DFT results

Compound & System & Theory & Remark & Adsorbate net charge from Bader charge analysis [e] & Change in surface work function after adsorption [eV] & Highest harmonic wavenumber of the adsorbate [cm^-1] \\
\hline
HCOO on Ru(0001) + 3.1 Me-amd/nm² precoverage & 1.59 nm² cell, Me-amd: N,N'-dimethylacetamidinate & rev-vdW-DF2 & - & -0.67 & 0.02 & 2844 \\
Rh(EtCp)(chd) adsorbed on Rh(211) precovered with 7.9 O per nm² & 1.78 nm² cell, chd: 1,3-cyclohexadiene & rev-vdW-DF2 & the layer rearranges into a higher form than its reference, and a lower one may exist; an adsorbate's ring lies on the surface, and has nearly left its metal & 0.66 & -1.37 & 3154 \\